DFT results

[DFT-PBEsol] AlIn3Cu4O8 (C2/m, monoclinic), +0.75% (001) biaxial strain: longest Cu bond length in the first coordination shell = 1.872 Å, out-of-plane strain normal to (001) = -0.754 %
[DFT-r2SCAN] SnCuAg2 (Pmm2, orthorhombic), uniaxially strained by +0.5% along [001]: longest Cu bond length in the first coordination shell = 2.998 Å, mean strain normal to the load axis = -0.195 %
[DFT-PBEsol] Sn4CuAu3 (Pmma, orthorhombic), uniaxially strained by +2% along [001]: longest Cu bond length in the first coordination shell = 2.728 Å
[DFT-r2SCAN] monoclinic Sn5Cu6, -1.5% (001) biaxial strain: longest Cu bond length in the first coordination shell = 2.862 Å, out-of-plane strain normal to (001) = 1.364 %
[DFT-PBE] CuRh (Pmma, orthorhombic), uniaxially strained by +2.4% along [010]: longest Cu bond length in the first coordination shell = 2.750 Å
[DFT-PBEsol] AlCuNiMo (Pmmm, orthorhombic), -1% (001) biaxial strain: longest Cu bond length in the first coordination shell = 2.655 Å, out-of-plane strain normal to (001) = 1.266 %
[DFT-PBE] Sn2Cu3Ni3 (Pm, monoclinic), uniaxially strained by -1% along [100]: longest Cu bond length in the first coordination shell = 2.816 Å, mean strain normal to the load axis = 0.413 %
[DFT-r2SCAN] AuCuSn2 (Pnnm): longest Cu bond length in the first coordination shell = 2.880 Å
[DFT-r2SCAN] CuZr (Cmcm): longest Cu bond length in the first coordination shell = 3.237 Å
[DFT-PBEsol] CoAg2Cu (Ama2), -2% uniaxial strain along [010]: longest Cu bond length in the first coordination shell = 2.935 Å, mean strain normal to the load axis = 0.765 %
[DFT-PBEsol] InCuAg (Cm, monoclinic), +1% (001) biaxial strain: longest Cu bond length in the first coordination shell = 3.465 Å, out-of-plane strain normal to (001) = -1.540 %
[DFT-PBEsol] CuCoNb (Imma, orthorhombic), uniaxially strained by +1.2% along [001]: longest Cu bond length in the first coordination shell = 2.393 Å, mean strain normal to the load axis = -0.426 %
[DFT-PBE] SnCdCu2O4 (C2/m, monoclinic), -1.5% (001) biaxial strain: longest Cu bond length in the first coordination shell = 1.858 Å, out-of-plane strain normal to (001) = 1.595 %
[DFT-PBE] InCuLiS3 (Imm2, orthorhombic): longest Cu bond length in the first coordination shell = 2.330 Å
[DFT-PBE] ScCu3In2O6 (C2/m), -0.75% uniaxial strain along [100]: longest Cu bond length in the first coordination shell = 1.849 Å, mean strain normal to the load axis = 0.322 %
[DFT-PBEsol] CuCo4 (Cm, monoclinic), uniaxially strained by -3% along [100]: longest Cu bond length in the first coordination shell = 2.504 Å, mean strain normal to the load axis = 0.976 %
[DFT-PBE] CuGe2N3 (Cmc21, orthorhombic), -1.6% (001) biaxial strain: longest Cu bond length in the first coordination shell = 2.141 Å, out-of-plane strain normal to (001) = 0.921 %
[DFT-PBEsol] CuZn3Sn2 (Pmm2), +1.5% biaxial strain in the (100) plane: longest Cu bond length in the first coordination shell = 2.880 Å, out-of-plane strain normal to (100) = -0.786 %
[DFT-PBEsol] Sn2NiCu2Ag3 (Amm2, orthorhombic), -0.75% (010) biaxial strain (remark: doubtful): longest Cu bond length in the first coordination shell = 3.100 Å
[DFT-PBEsol] Al8Cu3Pt (C222, orthorhombic), -3% (100) biaxial strain: longest Cu bond length in the first coordination shell = 2.563 Å, out-of-plane strain normal to (100) = 2.740 %
[DFT-PBEsol] Cu3Co (Cmmm, orthorhombic): longest Cu bond length in the first coordination shell = 2.521 Å
[DFT-PBEsol] Sn2Cu3Ag3 (Pmm2, orthorhombic): longest Cu bond length in the first coordination shell = 3.111 Å
[DFT-PBEsol] MnCuO2 (P-1, triclinic), +2.4% (100) biaxial strain: longest Cu bond length in the first coordination shell = 1.847 Å, out-of-plane strain normal to (100) = -2.478 %
[DFT-PBE] SnFeCu2 (Amm2, orthorhombic), P = 6 GPa: longest Cu bond length in the first coordination shell = 2.894 Å, ΔV/V = -4.749 %